Calculated properties

FeMo2Pt9 [P4/mmm] by BLYP (remark: doubtful) -> DOS within ~0.4 eV of EF 1.094 states/eV per atom, spin polarization near EF -36.52 %, largest on-site spin moment 3.146 μB
Mg3MoN3 [Cmcm] by r²SCAN-L -> DOS within ~0.4 eV of EF 0.104 states/eV per atom
S12Se4TaVW6 [Imm2] by rVV10 -> DOS within ~0.4 eV of EF 0.168 states/eV per atom, spin polarization near EF 3.43 %, largest on-site spin moment 0.968 μB
ordered Sr0.5Ca0.5IrO3 [C2/m] by optB88-vdW -> DOS within ~0.4 eV of EF 0.525 states/eV per atom, spin polarization near EF -0.92 %, largest on-site spin moment 0.125 μB